Calculated properties

[r²SCAN] CaZn2F6 (P-31m): formation energy = -3.12 eV per atom
[r²SCAN] tetragonal AgInSe2: formation energy = -0.54 eV per atom; vs observed: formation enthalpy = -241.8 kJ/mol, or -0.6265 eV/atom
[r²SCAN] Ru7IrO16 (Immm): formation energy = -1.17 eV per atom
[r²SCAN] Ir4 La8 Sr1 (C2/m): formation energy = -0.63 eV per atom
[r²SCAN] B4 Mg1 (Pnma): formation energy = -0.18 eV per atom; vs observed: formation enthalpy = -105.1 kJ/mol (298 K)
[r²SCAN] LuThNi10 (Pmmm): formation energy = -0.33 eV per atom
[r²SCAN] O16 Rh1 Zr7 (P1): formation energy = -3.32 eV per atom
[r²SCAN+rVV10] AgAsF6 (Fm-3m): formation energy = -2.05 eV per atom
[r²SCAN] K1 Mo2 O8 Sb1 (P-1): formation energy = -2.03 eV per atom
[r²SCAN+U] Ca8 Co7 Cu1 La8 Nb8 O48 (P1): formation energy = -3.03 eV per atom
[r²SCAN] Ga9 La3 Zn2 (Immm): formation energy = -0.55 eV per atom
[GGA-PBEsol] Ruddlesden-Popper Sr3Mo2O7: formation energy = -2.55 eV per atom
[r²SCAN+rVV10] Sc3GeTe2 (Fddd): formation energy = -1.28 eV per atom
[r²SCAN] O6 Pd3 Pt1 Rb2 (R-3m): formation energy = -0.94 eV per atom
[r²SCAN+rVV10] Cd1 Mg1 Sb4 Sn2 (I-4): formation energy = -0.12 eV per atom
[r²SCAN] Pd2 Si3 Y3 (Cmcm): formation energy = -1.01 eV per atom